Calculated properties

compound	space group	system	theory	remark	result
wurtzite Al0.67Sc0.33N doped with 16.7% Y on the cation sites	-	(0001) film at +1% biaxial strain, one quasi-random Al24Sc16Y8N48 cell	DFT (LDA)	not checked against measurements	c-axis longitudinal speed of sound under open-circuit conditions 7.59 km/s
CH3N(C)CH3 adsorbate on Cu(111)	-	-	RPBE//rev-vdW-DF2	the same calculation in rev-vdW-DF2 missed its lab check	formation energy w.r.t. CH4(g) + NH3(g) + H2(g) 4.88 eV
an extra Cu atom in amorphous Ni60Nb40	-	relaxed from the largest voids, mean over sites	DFT (r2SCAN)	this method missed its lab check; a learned potential made the glass; other atoms move most in some hops; single hops understate the barrier to diffusion	minimum single-hop barrier 1.22 eV
NH2/NH-terminated amorphous Si3N4 (4.3 NH2/nm², 4.3 NH/nm²)	-	reaction Mo(CO)6 → Mo(CO)5* + CO at a full inhibitor layer of butyltrihydroxysilane (bound by Si(nBu)(OH)3 + NH2* → SiC4H11O3* + NH3; 3.4 per nm²), 1.16 nm² cell	optB88-vdW//r2SCAN+rVV10	not checked against measurements; from a constrained structure, not a true saddle; its edge-sharing tetrahedra may be unusually reactive; one patch of a glass that a learned potential made; the slab has a lower form	apparent barrier (transition state vs. separated reactants) 3.65 eV; activation barrier relative to the adsorbed state 4.35 eV; inhibitor-induced shift in transition-state energy (inhibited minus uninhibited surface, each at its best site) 3.23 eV
amorphous SiO2 with 4.1 OH per nm²	-	reaction O-SiH(NMe2)2* + H2O → O-SiH(NMe2)(OH)* + HNMe2 (co-reactant's ligand exchange; following O-H* + SiH(NMe2)3 → O-SiH(NMe2)2* + HNMe2; the grafted Si is bonded to one O of the surface), 1.45 nm² cell	transition-state theory on ωB97M-V//r2SCAN+rVV10 with a CCSD(T) cluster correction	r2SCAN+rVV10 missed its lab check on barriers; a higher saddle may lie on the way; one patch of a glass that a learned potential made	log10 of the gas-surface reaction rate in s⁻¹ per free site at a reactant gas pressure of 1 Torr and 100 °C 2.2; log10 of the gas-surface reaction rate in s⁻¹ per free site at a reactant gas pressure of 1 Torr and 200 °C 2.4; log10 of the gas-surface reaction rate in s⁻¹ per free site at a reactant gas pressure of 1 Torr and 300 °C 2.5; log10 of the gas-surface reaction rate in s⁻¹ per free site at a reactant gas pressure of 1 Torr and 400 °C 2.6; log10[k(100 °C)/s⁻¹], starting from the adsorbed state 7.2; log10[k(200 °C)/s⁻¹], starting from the adsorbed state 8.5
trifluoroacetylacetone (enol) adsorbed on bare NiSi(010), in the setting Pnma, whose b is the shortest axis	-	coverage 0.89 per nm², intact	r2SCAN+rVV10	the thin slab distorts; the surface is metastable, as it has a lower form	d_min(C_ads-Ni_surf) 2.05 Å; d_min(C_ads-Si_surf) 2.08 Å; d_min(O_ads-Si_surf) 1.71 Å
diamond cubic Si	Fd-3m	interstitial C, neutral, 1e20 defects/cm³	r2SCAN + T-matrix and Boltzmann transport	this method missed its lab check; rough, as its electronic state depends on the k-points; rough, as an atom is too loosely held to be harmonic	average rate of phonon scattering by defects at 1 THz 0.56 ns⁻¹; average rate of phonon scattering by defects at 1.5 THz 3.8 ns⁻¹; average rate of phonon scattering by defects at 2 THz 21 ns⁻¹; average rate of phonon scattering by defects at 3 THz 290 ns⁻¹; average rate of phonon scattering by defects at 4 THz 140 ns⁻¹; average rate of phonon scattering by defects at 6 THz 110 ns⁻¹
GaN(0001) with H background coverage around the reaction site	-	reaction Ga(CH3)3(g) + NH2* → NH(Ga(CH3)2)* + CH4(g) (exchange with a surface group; the two bonds swap partners) at a surface Ga atom, H on three top atoms in four, a neighbouring Ga bears H, 1.05 nm² cell	r2SCAN+rVV10	other bonds change too; the surface rearranged as it relaxed	qB(reacting N, TS) -1.44 e; qB(reacting H, TS) 0.37 e; qB(reacting Ga, TS) 1.46 e; qB(reacting C, TS) -0.45 e
gaseous ReMe4	-	name: tetramethylrhenium	binary-encounter-Bethe (BEB) theory on Hartree-Fock orbitals with an ωB97M-V threshold	not checked against measurements; Hartree-Fock's electronic state may differ from DFT's	σ_ion (total, electron impact, 50 eV) 17.4 Å²; σ_ion (total, electron impact, 70 eV) 18.2 Å²; σ_ion (total, electron impact, 100 eV) 17.6 Å²; σ_ion (total, electron impact, 200 eV) 13.8 Å²; σ_ion (total, electron impact, 500 eV) 8.05 Å²; σ_ion (total, electron impact, 1000 eV) 4.86 Å²
nitrogen substituting for oxygen in amorphous InGaZnO4 with a low density of 4.75 g/cm³	-	at an O site originally bonded to Ga at 1.80 Å, Zn at 1.91 Å, Zn at 2.10 Å, Fermi level at the conduction band minimum, against ½N2 and ½O2	HSE06 (relaxed in HSE06)	a learned potential made the glass; not checked against measurements, and a related check on crystals missed; one site in one model	formation energy at charge +1 5.90 eV; formation energy at charge 0 4.45 eV; formation energy at charge -1 3.89 eV
Pbca-phase HfO2:Sn (Sn on 6.25% of cation sites) containing uncompensated vacancies on 1.56% of O sites	-	stress-free, one quasi-random Hf30Sn2O63 cell	DFT (LDA)	not checked against measurements	total energy relative to the ferroelectric orthorhombic phase (Pca21) -13.4 meV per formula unit
Y-terminated D019 Al3Y(10-10) with a flat, clean surface	-	cut with its top layer 0.24 Å above the next (Al) layer, primitive surface cell	PBEsol + Boltzmann transport	the same calculation in r2SCAN missed its lab check on pure metals	fraction of drift momentum lost in surface scattering, 1 - p (0 if specular) 0.166; thickness-normalized surface resistivity contribution, Δρ·t per surface, thick film, current-direction average 4.76 μΩ cm nm; resistivity size-effect coefficient per surface, Δρ × t, thick-film limit, transport along [0001] 1.78 μΩ cm nm; resistivity size-effect coefficient per surface, Δρ × t, thick-film limit, transport along [1-210] 7.74 μΩ cm nm; degree of diffuse electron scattering 1 - p without relaxation (0 when purely specular) 0.177; thickness-normalized surface resistivity contribution, Δρ·t per surface, thick film, hypothetical perfectly diffuse surface 28.66 μΩ cm nm
clean Si(001)-2×1 with one Ge atom just underneath the site	-	reaction PH3(g) → PH2* + H* (dissociative adsorption) at the two atoms of one dimer (bare Si and bare Si), 2.36 nm² cell	transition-state theory on r2SCAN+rVV10	this method missed its lab check on barriers	log10 of the gas-surface reaction rate in s⁻¹ per free site at a reactant gas pressure of 1 Torr and 1000 °C 4.7; log10[k(400 °C)/s⁻¹], starting from the adsorbed state 7.8; log10[k(600 °C)/s⁻¹], starting from the adsorbed state 8.9; log10[k(800 °C)/s⁻¹], starting from the adsorbed state 9.6; log10[k(1000 °C)/s⁻¹], starting from the adsorbed state 10.1
bare β-Ga2O3 (010) surface	-	surface Ga atom (bonded to 3 O, and to O of the adsorbate; 0.1 Å below the adsorbate-free surface's top heavy atom) beside the adsorbed product of the step MoO2Cl2 → MoO2Cl* + Cl*, coverage 0.73 per nm²	r2SCAN ΔSCF on r2SCAN+rVV10 geometries	its lab check passed, but had no case like this; the surface is metastable, as it has a lower form; the product may have lower forms	EB(Ga 2p3/2) − EB(substrate Ga 2p3/2) -0.15 eV; initial-state Ga 2p3/2 chemical shift referenced to the substrate signal -0.11 eV; Ga 2p3/2 final-state shift vs. the substrate line -0.04 eV
aqueous cleavage of the Sn-O bond of Sn(CH3)(OH)2-OSn(OH)2CH3 (a cluster model of a tin-oxo resist) by HF2⁻ with NH4⁺	-	3 further explicit waters, etchant at 1 mol/L, its parts already together, a path on which the metal first binds the new group	PBE0-D3(BJ)/SMD//B3LYP-D4	this method missed its lab check; includes the metal's uptake of water; the metal may hold too few waters; forms with a further bridge, which can be much lower, were left out	G(INT3) − G(separated reactants) at 25 °C with the bond intact and a new non-water group bound to the metal -31.6 kJ/mol; G_rel of the 4th TS (Sn–O bond-breaking step, 25 °C, separated reactants as reference) -19.7 kJ/mol; G(product complex) − G(separated reactants) at 25 °C -33.9 kJ/mol
the aqueous cleavage of the Si-Si bond of Si(SiH3)(OH)2-SiH3 (a cluster model of silicon) by OH⁻ with N(CH3)4⁺	-	3 further explicit waters, etchant at 1 mol/L, its parts already together, associative path	ωB97M-V/SMD//B3LYP-D4	this method missed its lab check	Gibbs energy change ΔG for forming the prereaction complex from the separated reactants at 25 °C -26.3 kJ/mol; ΔG of TS1 for Si-O bond formation at 25 °C with respect to the separate reactants 26.5 kJ/mol; Gibbs free energy of the first intermediate (adduct) relative to the separated reactants at 25 °C 4.5 kJ/mol; ΔG of the second intermediate vs. separated reactants (bond broken, new group bound to the center, 25 °C) -28.0 kJ/mol; free energy of the third activated complex (H transfer) relative to the sum of the individual reactant free energies at 25 °C -25.5 kJ/mol; G(product complex) − G(separated reactants) at 25 °C -131.9 kJ/mol
bare (0001) face of ruthenium	-	reaction [C4H10O3P]H* + RuCp2 → [C4H10O3P]Ru(C5H5)* + CpH (RuCp2 = bis(cyclopentadienyl)ruthenium) at a full inhibitor layer of butylphosphonic acid (bound by BuPO3H2 → PC4H10O3* + ½ H2; 5.7 per nm²), 1.57 nm² cell	optB88-vdW//r2SCAN+rVV10	not checked against measurements; from a constrained structure, not a true saddle; the reference layer relaxed to a lower form	apparent barrier (transition state vs. separated reactants) 7.24 eV; activation barrier relative to the adsorbed state 7.96 eV
4-layer stack of BN in Ab Bc Cb Ac stacking	-	sites lettered from the bottom, anions in capitals	r2SCAN+rVV10	not checked against measurements	fraction of the CBM state localized on layer 1 from the bottom 10 %; fraction of the CBM state localized on layer 2 from the bottom 40 %; fraction of the CBM state localized on layer 3 from the bottom 40 %; fraction of the CBM state localized on layer 4 from the bottom 10 %
polar orthorhombic (Pca21) HfO2 with Gd on 6.25% of the cation sites and compensating vacancies on 1.56% of the O sites	-	(001) film at -3% biaxial strain, one quasi-random Hf30Gd2O63 cell	DFT-PBEsol	not checked against measurements	tr(ε^S)/3 (static, relative) 20.9; static dielectric constant normal to the film at fixed strain 22.9; ⟨ε∞⟩ 5.12; ε11^S (static, a = long axis) 18.1; static dielectric tensor component ε22 at constant strain 21.6; κ along the polar axis c (static, fixed strain) 22.9
GeSi3	P-4m2	Mo on Si's site, an ordered alloy, on the 1c site with 4 Si neighbours at a mean 2.36 Å	DFT (r2SCAN)	-	minimum Mo–Si interatomic distance in charge state 0 2.45 Å; off-center displacement of Mo (charge state 0) 0.05 Å; minimum Mo–Si interatomic distance in charge state -1 2.41 Å; off-center displacement of Mo (charge state -1) 0.05 Å
polar orthorhombic (Pca21) HfO2 with Y on 6.25% of the cation sites and Ta on 6.25% of the cation sites	-	(001) film at 0% biaxial strain, one quasi-random Hf28Y2Ta2O64 cell	r2SCAN+rVV10	-	cell volume divided by the number of cation sites 33.30 Å3; ⟨δ_polar⟩ of the anions from fluorite sites 0.285 Å; average in-plane stress (positive = tensile, negative = compressive) 0.0 GPa
product complex of the gas-phase protolysis Pt(MeCp)(CH3)3 + HCl → Pt(CH3)3Cl + MeCpH	-	singlet; MeCpH: 1-methylcyclopentadiene	r2SCAN-D4//ωB97X-D3(BJ)	not checked against measurements	H_rel (298 K, separated reactants as zero) -41.7 kJ/mol
amorphous SiO2 with one OH group to six Si (modelled as Si36O75H6)	-	reaction Si-O + H2 → Si-H + H-O of one molecule with one Si-O bond, at one 1.63 Å bond picked for a low product, with the attacked Si bonded to 4 O, and the leaving O to 2 Si at an angle of 125° to the bond	transition-state theory on r2SCAN+rVV10	not checked against measurements; the glass is a bond-switching model; no tunnelling or back reaction	common logarithm of the preexponential factor A in s⁻¹ (T = 25 °C, zero-point contribution included) 12.4; base-10 logarithm of the unimolecular rate constant in s⁻¹ for reaction of the pre-reactive complex at 400 °C -5.2; log10 per-bond rate (s⁻¹, equilibrated with 1 bar of gas, 400 °C) -13.0; common logarithm of the preexponential factor A in s⁻¹ (T = 400 °C, zero-point contribution included) 12.2; base-10 logarithm of the unimolecular rate constant in s⁻¹ for reaction of the pre-reactive complex at 900 °C 2.0; log10 per-bond rate (s⁻¹, equilibrated with 1 bar of gas, 900 °C) -4.7
NiAs-type CuSn	-	r2SCAN structure	r2SCAN + SOC	-	vF (Fermi-surface average) 12.6 ×10⁵ m/s